- tetragonal O2 Pb1 S1 Ti1 (P4/mmm, No. 123): MACE-MPA-0 (machine-learned potential) energy of formation -1.82 eV per atom
- rock-salt TiC: RPBE energy of formation -0.90 eV per atom [experiment: formation enthalpy = -43.9 kcal/mol, or -0.952 eV/atom (cubic face-centered)]